| compound | symmetry | theory | formation enthalpy [eV per atom] | observed |
|---|---|---|---|---|
| Ti2GeSi | Pmma | GGA-PBEsol | -0.44 | - |
| Cu2NiPt | P4/mmm | HSE | -0.06 | - |
| monoclinic Pt-Al compound PtAl | C2/m, No. 12 | r2SCAN+rVV10 | -1.02 | PtAl (P213): formation enthalpy -47.95 kcal/mol (298 K) |
| monoclinic Bi<sub>2</sub>InO<sub>4</sub>F | C2/m, No. 12 | r²SCAN | -1.66 | - |
| monoclinic KSeAsS | Cc, No. 9 | SG4 | -0.57 | - |
| rhombohedral Ta-W-Ru compound Ta<sub>2</sub>W<sub>4</sub>Ru | R-3m, No. 166 | GGA-PBEsol | -0.09 | - |
| cubic Na<sub>4</sub>Br<sub>3</sub>F | Pm-3m, No. 221 | PET-MAD-S 1.6 (machine-learned potential) | -2.03 | - |
| tetragonal Ca-Mg-La compound CaMg<sub>3</sub>La<sub>2</sub> | P4/mmm, No. 123 | GGA-PBEsol | -0.09 | - |